Calculated properties

Compound; Space group; System; Method; Result
N₂Si; Pa3̄, #205; (001) plane strained biaxially by +2.4%; TASK; computed smallest direct gap 6.619 eV
As₂Bi₄Se₃; P3̄m1, #164; -; HSE06+D3; computed band gap 0.8 eV